DFT results

TiBr2 (P-3m1) was studied in r2SCAN+U+rVV10 shifted to the HSE06 gap, where its ordinary-ray index of refraction at a wavelength of 589 nm equals 2.11 and its real part of the refractive index for E ∥ c at 589 nm equals 1.96. Within r2SCAN+rVV10, SrCaBi3 (Pnna) is found to have an enthalpy of formation of -0.8 eV/atom.